Calculated properties

Calculations on Au3 cluster on Al(111) (lowest-energy structure found, unreacted with the surface) with PBEsol (remark: the same calculation in r2SCAN+rVV10 missed its lab check) yield a −E_form per atom of the adsorbed cluster, relative to isolated adatoms (positive = stable) of 0.14 eV, an E_(N−1) + E_1 − E_N (adsorbed clusters and isolated adatom) of 0.22 eV, an excess energy per atom relative to the bulk metal of -0.18 eV and an E_b/n relative to isolated gas-phase atoms (positive = bound) of 3.91 eV.

With ωB97M-V/SMD//B3LYP-D4, we obtain for the aqueous oxidation of the Si-Si bond of SiH2(OH)-SiH2CH3 (a cluster model of carbon-doped silicon) by HO2⁻ (explicit solvation by 3 extra waters, 1 molar etchant, oxidation in more than one elementary step) (remark: this method missed its lab check) an overall free-energy barrier ΔG‡ (25 °C, largest climb from the reactants or any earlier minimum) of 35.7 kJ/mol, a per-bond log10 TST rate (rate in s⁻¹) for 1 M etchant at T = 25 °C of 6.5 and a dilute-limit log k at 25 °C (k = second-order Eyring rate constant per bond in M⁻¹ s⁻¹) of 7.9.

Calculations on a C atom (bonded to F and 2 C, and to Co of the surface) of intact adsorbed hexafluorobutadiene on bare Co(0001) slab (adsorption density 1.19 nm⁻²) with r2SCAN ΔSCF on r2SCAN+rVV10 geometries (remark: its lab check passed, but had no case like this) yield a C 1s core-level binding energy (CLBE, Fermi-level reference, aligned to one measured peak) of 286.09 eV.

With harmonic transition-state theory on rev-vdW-DF2, we obtain for cyclo[C(CH2CH3)CH2CH2CH2CH2CH]* → cyclo[C(CH2CH3)CH2CH2CH2CHCH]* + H* on Ru(10-11) (remark: this method missed its lab check on barriers) a log10 of the forward rate constant in s⁻¹ at 200 °C of 12.5, a log10 of the forward rate constant in s⁻¹ at 300 °C of 12.6, a log10 of the forward rate constant in s⁻¹ at 400 °C of 12.6, a common logarithm of the rate constant of the back reaction in s⁻¹ per site, at 300 °C and unit coverages of 5.5 and a common logarithm of the reaction probability per molecule striking the surface from the gas at 300 °C of 0.0.

Calculations on the gas-phase ion-pair formation e⁻ + SiCl3(dmp) → SiCl3⁻ + dmp⁺ (rearranged) + e⁻ (dmp: 3-dimethylaminopropyl) with PBE0-D3(BJ)//ωB97X-D3(BJ) (remark: not checked against measurements) yield a thermodynamic threshold energy at 0 K of 6.02 eV.

Calculations on an O atom (of a hydroxyl; neighbours Zn at 2.01 Å (which has 4 O), In at 2.17 Å (5 O), Zn at 2.32 Å (5 O); H at 0.990 Å; 0.99 Å from the defect) at interstitial H (charge +1; as a hydroxyl; nearest metals Zn at 2.4 Å, Zn at 2.4 Å, In at 2.5 Å, Zn at 2.8 Å and In at 2.9 Å) in amorphous indium gallium zinc oxide with an atomic ratio of In:Ga:Zn = 5:1:6 with r2SCAN with half a core hole (remark: such values missed their lab check; a learned potential made the glass) yield a defect-induced shift of the same atom's O K-edge onset of 2.11 eV and a shift in the center of gravity of the O K-edge absorption relative to the same atom without the defect of 2.04 eV.

Calculations on gaseous C6H5Br (name: bromobenzene) with CCSD(T)//ωB97X-D3(BJ) (remark: not checked against measurements; spin-contaminated) yield a VDE of the anion of 2.25 eV.

With r2SCAN ΔSCF on r2SCAN+rVV10 geometries, we obtain for a C atom (in C7H15N2, which has no bond to the surface; bonded to 3 H and C; one of 2 alike) of reacted N,N'-dimethyl-2,4-pentanediimine (enamine) (turned into C7H15N2 (with H from the slab, with no bond to the surface)) on hydroxylated α-cristobalite SiO2(101) (single silanols, 4.9 OH/nm²) (adsorption density 0.61 nm⁻²) (remark: not checked against measurements; other products may be lower) a core-level C 1s binding-energy shift (relative to C bonded to 3 H and C in gaseous Hnacnac, 1.50 Å from its heavy neighbour) of 0.47 eV, an initial-state part of the C 1s shift (relative to C bonded to 3 H and C in gaseous Hnacnac, 1.50 Å from its heavy neighbour) of 1.07 eV and a final-state (screening) part of the C 1s shift (relative to C bonded to 3 H and C in gaseous Hnacnac, 1.50 Å from its heavy neighbour) of -0.60 eV.

With HSE06, we obtain for a Cr interstitial in HfZrO4 (HZO) (Cmmm, #65) (μ_i = μ_i(pure element) for every species) (remark: a lower state may be missing; a hybrid suits this metal reservoir poorly; not checked against measurements) an E_form at the VBM (q = 0) of 4.24 eV.

Calculations on a free pair of neutral lithium and selenium atoms (Se → Li (at rest), vs. E_lab, classical scattering on the repulsive part of V(r), lowest state found) with scalar-relativistic r2SCAN (remark: not checked against measurements) yield a nuclear stopping cross-section S_n(E) at E = 1238 eV of 323 eV Å², a nuclear stopping cross-section S_n(E) at E = 3714 eV of 497 eV Å², a nuclear stopping cross-section S_n(E) at E = 12379 eV of 661 eV Å² and a nuclear stopping cross-section S_n(E) at E = 37137 eV of 739 eV Å².

With r2SCAN on HSE06 geometries, we obtain for a defect pair of a missing As atom and N on the As site in zinc-blende gallium arsenide (charge 0, spin 1/2, about C1 symmetry, nucleus: Ga with 4 As at 2.45 to 2.46 Å, 4.09 Å from the atom with the most spin) (remark: this charge is never the stable one; the isotropic part lacks core polarization; in a test radical the isotropic part was over 25% off the all-electron value) a Fermi contact term for ⁶⁹Ga of 89.4 MHz and a b(⁶⁹Ga) (axial hf term, A∥ = a + 2b) of 5.32 MHz.

With HSE06 on r2SCAN geometries, we obtain for an O atom (bonded to 3 Zn; 3.12 Å from the defect) at an O vacancy (charge +2; the missing O was bonded to 1 Ga and 2 Zn; nearest metals Ga at 1.8 Å, Zn at 2.6 Å, Zn at 3.0 Å, Zn at 3.3 Å and Zn at 3.5 Å) in amorphous In-Ga-Zn oxide (In:Ga:Zn = 1:3:6) (remark: such values missed their lab check; a learned potential made the glass; includes a lasting rearrangement of the glass) a ¹⁷O quadrupolar coupling constant C_Q of 4.99 MHz.

Calculations on perovskite BaZrO3 ((001) film at +1% biaxial strain, space group Fmmm) with PBEsol (remark: not checked against measurements; its symmetry isn't settled; a negative frequency is imaginary) yield a frequency of the lowest optical mode at Γ in the 20-atom cell without LO-TO splitting of -9 cm^-1 and a highest zone-centre optical phonon frequency in the 20-atom cell without LO-TO splitting of 775 cm^-1.

Calculations on the reaction N (adatom) + Si (top layer) → N (top layer) + Si (adatom) (an adatom's exchange into the top layer) on clean Si(001)-2×1, strained by +1.5% in its plane (2.44 nm² cell) with r2SCAN+rVV10 yield a ZPE correction to the reaction energy of -0.03 eV.

Calculations on isolated Cs atom on defective free-standing ML 1H-WSe2 (one V_Se, upper Se sublayer) (as adsorbed, bottom-side approach) with r2SCAN+rVV10 yield a net Bader charge of Cs of 0.89 e, a Hirshfeld magnetic moment of Cs of 0.00 Bohr magnetons, a spin moment of the whole cell (N↑ − N↓) of 1 Bohr magnetons and a shortest Cs-Se distance of 3.48 angstrom.

Calculations on an O atom (bonded to 1 In, 1 Ga and 1 Zn at 1.77 to 2.09 Å) in InGaZnO4 in a low-density amorphous state at 5.24 g/cm³ (defect-free, melt-quenched sample 2) with LAK on r2SCAN geometries (remark: such values missed their lab check; a learned potential made the glass) yield a ¹⁷O quadrupolar coupling constant C_Q of 4.06 MHz.

Calculations on the vapor-phase oxidative addition (OA) step NiCl2 + H2O → NiH(OH)Cl2 with transition-state theory with Eckart tunneling on ωB97M-V//ωB97X-D3(BJ) (remark: this method missed its lab check on rates; needs a change of spin, so may be far slower; may be far slower at low pressure; a path in another spin may be far faster) yield a log10 of the triplet-channel high-pressure limiting rate coefficient in cm³ molecule⁻¹ s⁻¹ at 100 °C of -55.4, a log10 of the triplet-channel high-pressure limiting rate coefficient in cm³ molecule⁻¹ s⁻¹ at 200 °C of -46.0, a log10 of the triplet-channel high-pressure limiting rate coefficient in cm³ molecule⁻¹ s⁻¹ at 300 °C of -39.9 and a log10 of the triplet-channel high-pressure limiting rate coefficient in cm³ molecule⁻¹ s⁻¹ at 400 °C of -35.5.

With transition-state theory on rev-vdW-DF2//r2SCAN+rVV10, we obtain for the reaction BuSH → SBu* + H* (by S-H scission, opening one of the surface's Si-Si bonds; BuSH = butanethiol) on (2×1)-reconstructed Si(100) with each dimer capped by one OH and one H (OH groups all on the same side of the row) (A = 1.18 nm², P = 10 Pa) (remark: this method missed its lab check on sticking probabilities; the product can fall back, so it assumes a further step that takes 1 s; with estimated vibrations) a log10 of net reaction events per site per second at 150 °C, disregarding competing reactions of -13.1, a log10 of net reaction events per site per second at 250 °C, disregarding competing reactions of -11.7, a log10 of net reaction events per site per second at 350 °C, disregarding competing reactions of -12.1 and a log10 of net reaction events per site per second at 450 °C, disregarding competing reactions of -12.5.

With transition-state theory on HSE06-D3(BJ)//r2SCAN+rVV10, we obtain for the etch step (*N)2(*NH)SiF + MeOH(g) → (*N)2SiF(OCH3)···*NH2 (MeOH adding across the Si-N back bond (to *NH)) on NH2/NH-terminated β-Si3N4(0001) (6.0 and 6.0 nm⁻², respectively) (1.50 nm² surface cell) (remark: r2SCAN+rVV10 missed its lab check on barriers) a log10 of the pseudo-first-order rate constant in s⁻¹ per free site, from the gas at 1 Torr and 25 °C of -23.7, a log10 of the pseudo-first-order rate constant in s⁻¹ per free site, from the gas at 1 Torr and 250 °C of -13.1, a log10 of the pseudo-first-order rate constant in s⁻¹ per free site, from the gas at 1 Torr and 600 °C of -7.2, a log10 k (k in s⁻¹) at 25 °C, starting from the adsorbed state of -19.9, a log10 k (k in s⁻¹) at 250 °C, starting from the adsorbed state of -6.4 and a log10 k (k in s⁻¹) at 600 °C, starting from the adsorbed state of 0.8.

Calculations on Cl at the Σ3 (111)[1-10] symmetric tilt grain boundary in bcc Mo (substituting for Mo, 1.45 solute atoms per nm²) with r²SCAN yield a minimum Cl-Mo distance of 2.34 angstrom, a Bader partial charge on the Cl solute of -0.94 e and a GB expansion along the plane normal, referenced to the clean GB of -0.09 angstrom.

Calculations on interstitial Li in zinc-blende InAs (F-43m) (charge +1, no free-carrier scattering, 1e20 defects/cm³) with r2SCAN + T-matrix and Boltzmann transport (remark: this method missed its lab check on dopants that give free carriers; the defect's scattering is probably a little low; the host's gap nearly or wholly closes in this functional) yield a phononic thermal conductivity k_ph at 200 K of 30.4 W/(m·K), a phononic thermal conductivity k_ph at 400 K of 14.5 W/(m·K) and a phononic thermal conductivity k_ph at 600 K of 9.04 W/(m·K).

With optB88-vdW//rev-vdW-DF2, we obtain for CH2CNHCH2* on Ni(111) (remark: the same calculation in rev-vdW-DF2 missed its lab check) a formation energy relative to CH4(g), NH3(g) and H2(g) of 3.21 eV.

With ωB97X-D3(BJ), we obtain for gaseous ZnCl(NMe2) (name: chloro(dimethylamido)zinc) a stockholder (Hirshfeld) charge on Zn of 0.56 e, a stockholder (Hirshfeld) charge on Cl of -0.31 e and a partial charge of the N(CH₃)₂ ligand by Hirshfeld partitioning of -0.25 e.

With r²SCAN, we obtain for interstitial N at the (101)[010] symmetric tilt grain boundary in θ-CuAl2 (most stable site, one solute atom per 0.92 nm²) (remark: a lower structure of the clean boundary exists) a r_min(N–Al) measured from the solute of 1.88 angstrom, a net atomic charge of the N solute (Bader) of -2.64 e and an atomic volume of the N solute (Voronoi) of 9.9 Å^3.